DFT results

Q: What does r²SCAN+rVV10 give for KLiCdS2 (C2/m)?
A: The E_form is -1.21 eV per atom.

Task: estimate the DFT-r2SCAN result for hexagonal PrPdSb (P6_3/mmc).
Answer: E_form -1.20 eV per atom

Q: What does DFT-r2SCAN give for tetragonal SrFeIrP2 (I-4m2)?
A: The E_form is -0.84 eV per atom.

Task: estimate the r²SCAN+U+rVV10 result for monoclinic KMnCrCl5 (C2/c).
Answer: E_form -1.65 eV per atom